Simulation summary

geikielite (magnesium titanate), (0001) surface plane, 9.2 Å film
functional: LDA
calculated lowest direct bandgap: 3.609 eV
experiment: bulk MgTiO3 (geikielite, R-3): band gap = 3.7 eV

Zr2Sn2S4Te3Se, sheet
functional: GGA-PBE
work function Φ: 5.46 eV

Fe (iron) [I4/mmm, No. 139], O_i^0, 32-atom cell
functional: GGA-PBE
degree of spin polarisation around E_F: 3.28 %
net magnetic moment of the simulation cell (spin only): 3.999 μ_B
maximum local spin moment: 1.755 μ_B

InSb3S6 [Cm, No. 8], v_S^0 (site 2 of 6), 30-atom cell, from the pure elements
functional: PBE+D4
E_form: 1.64 eV

Al2Sc2GaInN6 [Cm, No. 8]
functional: LAK
remark: doubtful: it includes the strain energy of another functional's geometry
E_mix (ref. InGaAl4N6 and InGaSc4N6, both Cm): 55.98 meV/atom

Au3Na [Fm-3m, No. 225]
functional: r²SCAN
remark: doubtful
electronic DOS in a window of about ±0.4 eV centered on the Fermi energy: 0.236 states/eV per atom

BiSb5Te9 [Cm, No. 8]
functional: r2SCAN+D3(BJ)
V/N: 33.1 Å³/atom

NbLi3S2Te2 [Cmm2, No. 35], S_Te^0, 32-atom cell, from the pure elements
functional: optB88-vdW
E_form: -1.24 eV

ScInO3 [R32, No. 155], v_Sc^0, 40-atom cell, from the pure elements
functional: MACE-MPA-0+D3(BJ) (machine-learned potential)
E_form: 12.90 eV

ZrHfN2Cl2, v_Hf^0 in a sheet, 24-atom cell
functional: GGA-PBEsol
remark: doubtful
E_vac − E_VBM: 6.57 eV

BiSbSeTe2 [Cm, No. 8], H_i^0, 30-atom cell, from the pure elements
functional: LDA
remark: doubtful: it includes the strain energy of another functional's geometry
E_form: 0.87 eV

HfZr3C4 [Pm-3m], neutral Zr-on-Hf antisite, 32-atom cell
functional: rSCAN
electronic DOS in a window of about ±0.4 eV centered on the Fermi energy: 0.134 states/eV per atom